First-principles data

optB88-vdW run on rhombohedral WSi4C5 (R3m), Sn atom occupying a Si lattice site (site 4 of 4), 1/16 substitution (remark: doubtful: the cells may differ in a second way, such as a distortion that only some of them made, so their differences needn't come from the stated change) finished: density of states within about 0.4 eV of the Fermi level = 0.233 states/eV per atom
HSE06 hybrid DFT run on rhombohedral SnSi4Ge5 (R3m) finished: density of states within about 0.4 eV of the Fermi level = 0.027 states/eV per atom
HSE06 hybrid DFT run on hafnium titanium selenide (Hf3TiSe8), neutral vacancy on the Hf sublattice (site 2 of 2) in a sheet, 36-atom host supercell finished: calculated widest gap near the Fermi level = 0.740 eV
PET-OMat-S (machine-learned potential) run on CdSn5Se6 (C2/m) finished: energy of formation = -0.4 eV per atom
vdW-DF3-opt2 run on hexagonal Ta2Nb4CN5 (P-6m2), neutral interstitial N, 48-atom host supercell finished: density of states within about 0.4 eV of the Fermi level = 0.198 states/eV per atom
r2SCAN meta-GGA run on orthorhombic barium zinc silicide (Ba2ZnSi3) (Fmmm), Mg atom occupying a Zn lattice site, 1/4 substitution finished: lattice constant a = 8.439 Å, lattice constant b = 10.26 Å, lattice constant c = 14.62 Å, mean distance from the doped site to its 3 nearest neighbours = 2.558 Å, change in volume per atom = 2.040 %
r2SCAN meta-GGA run on trigonal Mg3Y3PtCuAl (P3), neutral Pt-on-Mg antisite defect, 27-atom host supercell finished: mean outward shift of the defect site's first shell of neighbours = -0.084 Å, largest shift of a host atom = 0.276 Å
BEEF-vdW run on tetragonal intermetallic Ca3Pd2Ag (P4/mmm) finished: density of states within about 0.2 eV of the Fermi level = 0.372 states/eV per atom
PET-OMat-S (machine-learned potential) run on orthorhombic aluminum vanadium oxide (AlVO4) (Cmcm), (1 1 0) slab, 9.1 Å slab finished: surface energy = 1.3 J/m²
DFT (PBEsol) run on cadmium telluride (CdTe), Ge atom occupying a Cd lattice site, 1/16 substitution finished: substitution energy = 1.4 eV
DFT (PBEsol) run on Zr4RuN2 (Cmcm), S substituting for N, 1 in 8 (remark: doubtful: it relaxed to a cell whose proportions differ from the given one's by over 8%) finished: density of states within about 0.4 eV of the Fermi level = 0.516 states/eV per atom
SCAN+rVV10 run on orthorhombic intermetallic Hf5Ga (Cmmm) finished: calculated band gap = 0.0 eV